Simulation summary

Ba2SrZn (No. 99), (110) face, thickness t = 8.5 Å
functional: vdW-DF2
mean density of states in a window of roughly ±0.2 eV centred on EF: 1.358 states/eV per atom

V3Mo (No. 63), (001) face, thickness t = 6.4 Å
functional: LDA
mean density of states in a window of roughly ±0.2 eV centred on EF: 1.298 states/eV per atom

La2Co3CuAs4 (No. 115), Al_As (site 2 of 3), 25% Al substitution
functional: HSE06
mean density of states in a window of roughly ±0.4 eV centred on EF: 0.269 states/eV per atom
spin polarisation in the vicinity of the Fermi level: -37.62 %
total magnetic moment per cell: 5.63 Bohr magnetons
highest spin moment of any atom: 1.995 Bohr magnetons

ScPbIO6 (No. 149), (11-20) face, thickness t = 8.1 Å
functional: r2SCAN
conduction band minimum below the vacuum level: 5.01 eV

aluminum trichloride (No. 148), neutral V_Cl, 32-site supercell
functional: HLE17
total magnetic moment per cell: 1.01 Bohr magnetons
highest spin moment of any atom: 0.111 Bohr magnetons

Sr2FeNiO6 (Fm-3m), neutral Fe vacancy, 40-atom cell
functional: r2SCAN
remark: doubtful
total magnetic moment per cell: 17.46 Bohr magnetons

Mn2Co4AlGe (No. 166), Mg_Mn, 1/8 substitution
functional: r2SCAN
substitution energy: 1.39 eV

Mo4S5Se2Te (No. 6), 2D form, 2-layer stack
functional: r²SCAN+D3(BJ)
remark: doubtful
conduction band minimum below the vacuum level: 3.87 eV

TiNb2Mo (No. 216), (110) face, thickness t = 9.1 Å
functional: PET-OMat-S (machine-learned potential)
specific surface energy: 1.92 J/m2

Ta2Mo (No. 12), (100) face, thickness t = 16.0 Å
functional: N12
WF: 3.64 eV

PdNi4 (No. 12), (100) face, thickness t = 7.2 Å
functional: LDA
mean density of states in a window of roughly ±0.2 eV centred on EF: 1.815 states/eV per atom
spin polarisation in the vicinity of the Fermi level: -79.08 %
highest spin moment of any atom: 0.739 Bohr magnetons

WSnS4 (No. 12), 2D form, 1-layer-thick film
functional: rev-vdW-DF2
formation enthalpy: -0.36 eV/atom